With mBJ, we obtain for aluminum zirconium oxide (Al₂Zr₂O₇) (C2/m, no. 12) a computed electronic band gap of 4.8 eV. Calculations on MgCoF4 (Cmmm) with PET-OMat-S (machine-learned potential) yield a bulk modulus B0 of 96 GPa. With DFT-PBE, we obtain for TaNbC2 (Pmma) an enthalpy of formation of -0.5 eV per atom. With TPSS, we obtain for thortveitite-type In₂Ge₂O₇ (C2/m, no. 12) (under uniaxial strain of -1% in the [010] direction) a me* of 0.24 m0.